In-Ga-O in the amorphous phase (In:Ga at. ratio 1:5), O atom (bonded to 3 Ga; 1.73 Å from the defect) at interstitial H (charge -1; as a hydroxyl; nearest metals Ga at 2.6 Å, Ga at 2.6 Å, Ga at 2.7 Å, Ga at 2.8 Å and Ga at 2.8 Å) by DFT (r2SCAN) (remark: such values missed their lab check; a learned potential made the glass; metals trap two of the electrons, and in HSE06 such forms are almost never as stable as charge +1; includes a lasting rearrangement of the glass) → NQCC C_Q for ¹⁷O 3.89 MHz, EFG asymmetry parameter η 0.41
low-density a-InGaZnO4 model with ρ = 5.53 g·cm⁻³, O atom (bonded to 1 Ga and 2 Zn; 3.45 Å from the defect) at an O vacancy (charge +2; the missing O was bonded to 1 Ga and 2 Zn; nearest metals Zn at 2.3 Å, Ga at 2.3 Å, Ga at 3.0 Å, Zn at 3.2 Å and Ga at 3.8 Å) by DFT (r2SCAN) (remark: such values missed their lab check; a learned potential made the glass; includes a lasting rearrangement of the glass; the sign means little, as η is near 1) → NQCC C_Q for ¹⁷O -5.36 MHz, EFG asymmetry parameter η 0.91
non-crystalline In–Ga–Zn oxide with [In]:[Ga]:[Zn] = 10:1:1, O atom (bonded to 1 In, 1 Ga and 1 Zn at 1.85 to 2.06 Å), melt-quench model no. 4, without defects by r2SCAN with semicore states (remark: such values missed their lab check; a learned potential made the glass) → NQCC C_Q for ¹⁷O 5.49 MHz
non-crystalline In–Ga–Zn oxide with [In]:[Ga]:[Zn] = 2:1:1, O atom (bonded to 3 In and 1 Zn at 2.06 to 2.29 Å), melt-quench model no. 5, without defects by DFT (r2SCAN) (remark: such values missed their lab check; a learned potential made the glass; the sign means little, as η is near 1) → NQCC C_Q for ¹⁷O 3.02 MHz, EFG asymmetry parameter η 0.90
Ga2O3 with an amorphous structure, O atom (bonded to 3 Ga at 1.92 to 1.94 Å), melt-quench model no. 1, without defects by HSE06 on r2SCAN geometries (remark: such values missed their lab check; a learned potential made the glass) → NQCC C_Q for ¹⁷O 5.98 MHz
non-crystalline In–Ga–Zn oxide with [In]:[Ga]:[Zn] = 1:2:1, O atom (bonded to 1 In and 2 Ga; 3.35 Å from the defect) at an O vacancy (charge +2; the missing O was bonded to 3 Ga; nearest metals Ga at 2.5 Å, Ga at 2.7 Å, Ga at 3.3 Å, Zn at 3.3 Å and Zn at 3.4 Å) by HSE06 on r2SCAN geometries (remark: such values missed their lab check; a learned potential made the glass; includes a lasting rearrangement of the glass) → NQCC C_Q for ¹⁷O 4.80 MHz
non-crystalline In–Ga–Zn oxide with [In]:[Ga]:[Zn] = 3:1:2, O atom (bonded to 4 In at 2.14 to 2.22 Å), melt-quench model no. 7, without defects by HSE06 on r2SCAN geometries (remark: such values missed their lab check; a learned potential made the glass) → NQCC C_Q for ¹⁷O -2.21 MHz
non-crystalline In–Ga–Zn oxide with [In]:[Ga]:[Zn] = 1:3:2, O atom (bonded to 2 Ga and 1 Zn; 2.94 Å from the defect) at an O vacancy (charge +2; the missing O was bonded to 1 In, 1 Ga and 2 Zn; nearest metals In at 2.4 Å, Zn at 2.5 Å, Zn at 2.8 Å, Ga at 3.0 Å and Ga at 3.3 Å) by LAK on r2SCAN geometries (remark: such values missed their lab check; a learned potential made the glass) → NQCC C_Q for ¹⁷O -5.02 MHz
In-Zn-O in the amorphous phase (In:Zn at. ratio 1:1), O atom (bonded to 3 In and 1 Zn; 3.45 Å from the defect) at an O vacancy holding one H (charge +1; as H on metal; the missing O was bonded to 2 In and 1 Zn; nearest metals In at 2.0 Å, Zn at 2.1 Å, In at 2.2 Å, In at 3.1 Å and Zn at 3.7 Å) by LAK on r2SCAN geometries (remark: such values missed their lab check; a learned potential made the glass) → NQCC C_Q for ¹⁷O -2.44 MHz
non-crystalline In–Ga–Zn oxide with [In]:[Ga]:[Zn] = 2:1:2, O atom (bonded to 1 In, 1 Ga and 1 Zn; 3.11 Å from the defect) at interstitial H (charge -1; as H on metal; nearest metals Zn at 1.6 Å, Zn at 1.7 Å, Ga at 2.8 Å, Zn at 3.3 Å and Ga at 3.3 Å) by DFT (r2SCAN) (remark: such values missed their lab check; a learned potential made the glass; usually not the lowest form at this charge) → NQCC C_Q for ¹⁷O 5.68 MHz, EFG asymmetry parameter η 0.13
amorphous In-Ga-Zn oxide (In:Ga:Zn = 5:1:3), O atom (bonded to 2 In and 2 Zn; 3.95 Å from the defect) at interstitial H (charge -1; as a hydroxyl; nearest metals Zn at 2.4 Å, Ga at 2.5 Å, In at 2.6 Å, In at 2.7 Å and In at 2.8 Å) by LAK on r2SCAN geometries (remark: such values missed their lab check; a learned potential made the glass; metals trap two of the electrons, and in HSE06 such forms are almost never as stable as charge +1) → NQCC C_Q for ¹⁷O 3.08 MHz
non-crystalline In–Ga–Zn oxide with [In]:[Ga]:[Zn] = 2:2:1, O atom (bonded to 1 Ga and 3 Zn; 2.32 Å from the defect) at interstitial H (charge -1; as a hydroxyl; nearest metals Zn at 2.2 Å, In at 2.5 Å, In at 2.6 Å, Ga at 2.7 Å and Zn at 2.7 Å) by LAK on r2SCAN geometries (remark: such values missed their lab check; a learned potential made the glass; metals trap two of the electrons, and in HSE06 such forms are almost never as stable as charge +1; includes a lasting rearrangement of the glass) → NQCC C_Q for ¹⁷O -1.96 MHz
non-crystalline In–Ga–Zn oxide with [In]:[Ga]:[Zn] = 4:1:1, O atom (bonded to 2 In, 1 Ga and 1 Zn; 3.15 Å from the defect) at an O vacancy (charge +2; the missing O was bonded to 2 In and 2 Zn; nearest metals In at 2.0 Å, Zn at 2.4 Å, In at 2.7 Å, Zn at 2.8 Å and In at 3.4 Å) by HSE06 on r2SCAN geometries (remark: such values missed their lab check; a learned potential made the glass; includes a lasting rearrangement of the glass) → NQCC C_Q for ¹⁷O -1.17 MHz
non-crystalline In–Ga–Zn oxide with [In]:[Ga]:[Zn] = 2:3:1, O atom (bonded to 2 In and 2 Ga; 3.76 Å from the defect) at interstitial H (charge -1; as H on metal; nearest metals In at 1.8 Å, In at 2.1 Å, Ga at 2.9 Å, In at 3.0 Å and Ga at 3.4 Å) by DFT (r2SCAN) (remark: such values missed their lab check; a learned potential made the glass; usually not the lowest form at this charge) → NQCC C_Q for ¹⁷O -1.67 MHz, EFG asymmetry parameter η 0.77